{"compound": "Al at the Σ5 (210)[001] symmetric tilt grain boundary in bcc W", "system": "substituting on the most compressed W site, one solute atom per 0.90 nm²", "method": "r2SCAN meta-GGA", "remark": "this method missed its lab check", "segregation energy from a substitutional site in bulk W (negative if bound) [eV]": -0.41}